DFT results

Crystal & Symmetry & Case & Functional & DOS within ~0.2 eV of E_F [states/eV per atom] \\
\hline
Pd3Ni3GeSi2 & P-6 & - & GGA-PBEsol & 0.246 \\
CdSnS3 & R3m & +3% uniaxial strain along [1-100] & PBE+D3 & 0.218 \\
In2Au3Sn2 & C2/m & - & GGA-PBE & 0.456 \\
ordered W0.5Mo0.5N & Imm2 & +1% [010] uniaxial strain & rev-vdW-DF2 & 0.436 \\